Calculated properties

MgF2(110), reaction Mg* + 2 F* + SiBr4(g) → Mg vacancy + MgFBr(g) + SiFBr3(g) at a top Mg atom (originally bonded to 5 F), 1.58 nm² cell by rev-vdW-DF2//r2SCAN+rVV10 (remark: r2SCAN+rVV10 missed its lab check on which materials etch) → overall ΔE per removed atom 4.72 eV
bulk solid ZrF4 (space group C2/c), etch reaction ZrF4(s) + 4 NH3(g) → Zr(NH2)4(g) + 4 HF(g) by ωB97M-V//r2SCAN+rVV10 (remark: only r2SCAN+rVV10 has a lab check's verdict) → overall ΔE per removed atom 7.73 eV
fluorine-passivated α-Al2O3(0001) with 10.2 fluorine atoms per nm², reaction Al* + 3 F* + 2 NH3(g) → Al vacancy + AlF3(NH3)2(g) at a top Al atom (originally bonded to 3 F and 3 O), 1.37 nm² supercell with the surface rebuilt by r2SCAN+rVV10 (remark: not checked against measurements; the starting site has a lower form; the surface has many rebuilt forms, and lower ones may exist) → overall ΔE per removed atom 1.88 eV
a-HfO2 with 6.7 F/nm², reaction Hf* + 4 F* + 4 SiBr4(g) → Hf vacancy + HfBr4(g) + 4 SiFBr3(g) at a top Hf atom (originally bonded to 5 F and 1 O), periodic surface cell, 1.19 nm² in area by HSE06-D3(BJ)//r2SCAN+rVV10 (remark: r2SCAN+rVV10 missed its lab check on which materials etch; one patch of a glass that a learned potential made; the surface is metastable, as it has a lower form) → overall ΔE per removed atom 2.77 eV
fluorinated wz-ZnO(10-10), 11.9 F nm⁻², reaction Zn* + 2 F* + 2 HBr(g) → Zn vacancy + ZnBr2(g) + 2 HF(g) at a top Zn atom (originally bonded to 4 F and 1 O), periodic surface cell, 1.34 nm² in area by ωB97M-V//r2SCAN+rVV10 (remark: r2SCAN+rVV10 missed its lab check on which materials etch; the surface is metastable, as it has a lower form) → overall ΔE per removed atom 0.97 eV
fluorinated anatase TiO2(101), with 10.3 F per nm², reaction Ti* + 4 F* + 3 Sn(acac)2(g) → Ti vacancy + TiF(acac)3(g) + 3 SnF(acac)(g) at a top Ti atom (originally bonded to 4 O and 2 F), 1.16 nm² cell by r2SCAN+rVV10 (remark: this method missed its lab check on which materials etch) → overall ΔE per removed atom 3.65 eV
AlOF in the amorphous phase, reaction Al* + 3 F* + Ga(NMe2)3(g) → Al vacancy + AlF2(NMe2)(g) + GaF(NMe2)2(g) at a top Al atom (originally bonded to 4 F and 2 O), 1.39 nm² supercell with the surface rebuilt by ωB97M-V//r2SCAN+rVV10 (remark: r2SCAN+rVV10 missed its lab check on which materials etch; one site of one small amorphous model) → overall ΔE per removed atom 5.56 eV
α-AlF3(01-12) with one extra AlF3 formula unit, reaction Al* + 3 F* + 3 Ga(NMe2)3(g) → Al(NMe2)3(g) + 3 GaF(NMe2)2(g) at the added Al atom (originally bonded to 5 F), periodic surface cell, 1.92 nm² in area by HSE06-D3(BJ)//r2SCAN+rVV10 (remark: r2SCAN+rVV10 missed its lab check on which materials etch) → overall ΔE per removed atom 4.12 eV
LaF3(0001) slab, reaction La* + 3 F* + N2H4(g) → La vacancy + LaF3(N2H4)(g) at a top La atom (originally bonded to 9 F), periodic surface cell, 1.33 nm² in area by RPBE//r2SCAN+rVV10 (remark: not checked against measurements) → overall ΔE per removed atom 2.30 eV
β-ZrF4 (100) surface, reaction Zr* + 4 F* + 3 HCOOH(g) → Zr vacancy + ZrF(HCOO)3(g) + 3 HF(g) at a top Zr atom (originally bonded to 6 F), periodic surface cell, 1.54 nm² in area by RPBE//r2SCAN+rVV10 (remark: r2SCAN+rVV10 missed its lab check on which materials etch) → overall ΔE per removed atom 1.95 eV
ZnF2(110) with one added ZnF2 unit, reaction Zn* + 2 F* + 2 SiCl4(g) → ZnCl2(g) + 2 SiFCl3(g) at the added Zn atom (originally bonded to 5 F), 1.65 nm² cell by r2SCAN+rVV10 (remark: this method missed its lab check on which materials etch) → overall ΔE per removed atom 0.16 eV
MgCl2(10-14) slab, reaction Mg* + 2 Cl* + pyridine(g) → Mg vacancy + MgCl2(py)(g) (py = pyridine) at a top Mg atom (originally bonded to 5 Cl), periodic surface cell, 1.56 nm² in area by HSE06-D3(BJ)//r2SCAN+rVV10 (remark: not checked against measurements) → overall ΔE per removed atom 1.97 eV